First-principles data

Crystal; System; Functional; Remark; Result
pair of neutral Ta and Au atoms in vacuum; lowest state found, positive when the dipole vector (− to +) points toward Au; scalar-relativistic r²SCAN; -; "electric dipole moment at an internuclear distance of 1 Å -1.36 D; electric dipole moment at an internuclear distance of 1.1 Å -1.72 D; electric dipole moment at an internuclear distance of 1.2 Å -2.17 D; electric dipole moment at an internuclear distance of 1.3 Å -1.20 D; electric dipole moment at an internuclear distance of 1.4 Å -1.66 D; electric dipole moment at an internuclear distance of 1.5 Å -2.11 D"
gaseous Pd(CO)4; -; PBE0-D3(BJ); -; "molecular dipole moment 0.00 D; E(HOMO) -7.58 eV; calculated E_gap (HOMO-LUMO) 6.62 eV; ZPVE 76.6 kJ/mol; absolute entropy at 298 K (standard state) 427 J/(mol K); harmonic wavenumber of the most intense infrared absorption 2156 cm-1"
gaseous Si(NH2)3(CH2CH3); -; ωB97X-D3(BJ); -; electric dipole moment 0.83 D
gaseous ZnEt2(SMe2); name: (dimethyl sulfide)diethylzinc; ωB97M-V without VV10//ωB97X-D3(BJ); -; electric dipole moment 2.97 D
gaseous MoF3; -; PBE0-D3(BJ); -; "μ 0.00 D; HOMO energy (E_HOMO) -7.34 eV; calculated ΔE_HOMO-LUMO 4.68 eV; zero-point vibrational energy 15.2 kJ/mol; standard molar entropy S°_m(298 K) 312 J/(mol K)"
pair of neutral Zn and Tl atoms in vacuum; lowest state found, positive when the dipole vector (− to +) points toward Tl; scalar-relativistic r²SCAN; -; "electric dipole moment at an internuclear distance of 1.4 Å 0.04 D; electric dipole moment at an internuclear distance of 1.5 Å 0.48 D; electric dipole moment at an internuclear distance of 1.6 Å 0.40 D; electric dipole moment at an internuclear distance of 1.8 Å 0.27 D; electric dipole moment at an internuclear distance of 2 Å 0.19 D; electric dipole moment at an internuclear distance of 2.2 Å 0.16 D"
gaseous RhCl(CO)2; -; ωB97X-D3(BJ); -; electric dipole moment 3.40 D
gaseous Ni(CO)(PH3); name: carbonyl(phosphine)nickel; ωB97M-V without VV10//ωB97X-D3(BJ); -; electric dipole moment 3.73 D
gaseous [VEt4]2; -; PBE0-D3(BJ); "a ground state's spin is unsure; a species has a lower, rearranged form"; "molecular dipole moment 0.11 D; E(HOMO) -6.08 eV; calculated E_gap (HOMO-LUMO) 4.26 eV; ZPVE 1332.4 kJ/mol; absolute entropy at 298 K (standard state) 891 J/(mol K); harmonic wavenumber of the most intense infrared absorption 3024 cm-1"
gaseous GaH2(SMe); -; PBE0-D3(BJ); -; "molecular dipole moment 1.42 D; E(HOMO) -7.12 eV; calculated E_gap (HOMO-LUMO) 5.74 eV; ZPVE 138.1 kJ/mol; absolute entropy at 298 K (standard state) 318 J/(mol K); harmonic wavenumber of the most intense infrared absorption 2022 cm-1"
gaseous PF2Br; name: bromodifluorophosphine; ωB97M-V without VV10//ωB97X-D3(BJ); -; "electric dipole moment 0.96 D; electronic contribution to the mean static polarizability 7.24 Å³"
gaseous SeI3; name: selenium triiodide; ωB97M-V without VV10//ωB97X-D3(BJ); -; electric dipole moment 1.10 D
gaseous Pt(PF3)4; -; PBE0-D3(BJ); -; "molecular dipole moment 0.00 D; E(HOMO) -8.06 eV; calculated E_gap (HOMO-LUMO) 7.44 eV; ZPVE 111.4 kJ/mol; absolute entropy at 298 K (standard state) 620 J/(mol K); harmonic wavenumber of the most intense infrared absorption 911 cm-1"
pair of neutral Cl and Se atoms in vacuum; lowest state found, positive when the dipole vector (− to +) points toward Se; scalar-relativistic r²SCAN; -; "electric dipole moment at an internuclear distance of 0.2 Å -0.36 D; electric dipole moment at an internuclear distance of 0.25 Å -2.13 D; electric dipole moment at an internuclear distance of 0.3 Å -3.59 D; electric dipole moment at an internuclear distance of 0.35 Å -2.46 D; electric dipole moment at an internuclear distance of 0.4 Å -2.68 D; electric dipole moment at an internuclear distance of 0.45 Å -3.13 D"
gaseous SnMe3(iPr); name: isopropyltrimethyltin; ωB97M-V without VV10//ωB97X-D3(BJ); -; electric dipole moment 0.17 D
pair of neutral B and S atoms in vacuum; lowest state found, positive when the dipole vector (− to +) points toward S; scalar-relativistic r²SCAN; -; "electric dipole moment at an internuclear distance of 1.3 Å 0.07 D; electric dipole moment at an internuclear distance of 1.4 Å -0.23 D"
gaseous TaCl3(OiPr)2; -; PBE0-D3(BJ); -; "molecular dipole moment 4.41 D; E(HOMO) -8.28 eV; calculated E_gap (HOMO-LUMO) 5.88 eV; ZPVE 526.4 kJ/mol; absolute entropy at 298 K (standard state) 581 J/(mol K); harmonic wavenumber of the most intense infrared absorption 1038 cm-1"
an isolated pair of neutral Zr and Bi atoms; lowest electronic state found, positive if the Bi end is positive; scalar-relativistic r²SCAN; -; "electric dipole moment at an internuclear distance of 1.4 Å -1.60 D; electric dipole moment at an internuclear distance of 1.5 Å -1.61 D; electric dipole moment at an internuclear distance of 1.6 Å -1.42 D; electric dipole moment at an internuclear distance of 1.8 Å -2.06 D; electric dipole moment at an internuclear distance of 2 Å -2.88 D; electric dipole moment at an internuclear distance of 2.2 Å -3.86 D"
pair of neutral Ca and Cu atoms in vacuum; lowest state found, positive when the dipole vector (− to +) points toward Cu; scalar-relativistic r²SCAN; -; "electric dipole moment at an internuclear distance of 1.1 Å -5.73 D; electric dipole moment at an internuclear distance of 1.2 Å -5.93 D; electric dipole moment at an internuclear distance of 1.3 Å -6.00 D; electric dipole moment at an internuclear distance of 1.4 Å -6.02 D; electric dipole moment at an internuclear distance of 1.5 Å -6.05 D; electric dipole moment at an internuclear distance of 1.6 Å -0.61 D"
gaseous Cu(OEt); name: ethoxocopper; ωB97M-V without VV10//ωB97X-D3(BJ); -; electric dipole moment 3.80 D
gaseous BH2(NMe2); name: (dimethylamino)borane; ωB97M-V without VV10//ωB97X-D3(BJ); -; electric dipole moment 1.96 D
pair of neutral Cl and Sn atoms in vacuum; lowest state found, positive when the dipole vector (− to +) points toward Sn; scalar-relativistic r²SCAN; -; "electric dipole moment at an internuclear distance of 0.25 Å 2.35 D; electric dipole moment at an internuclear distance of 0.3 Å 3.27 D; electric dipole moment at an internuclear distance of 0.35 Å -2.98 D; electric dipole moment at an internuclear distance of 0.4 Å -3.59 D; electric dipole moment at an internuclear distance of 0.45 Å -2.88 D; electric dipole moment at an internuclear distance of 0.5 Å -2.42 D"
gaseous Hf(NHSiH2NHSiH2(cyclo[CHCHCHCHCH]))(CH3)2Cp; -; ωB97X-D3(BJ); -; electric dipole moment 2.78 D
gaseous RhH(CH2CHCH2)(OH)(CO); -; ωB97X-D3(BJ); -; electric dipole moment 3.86 D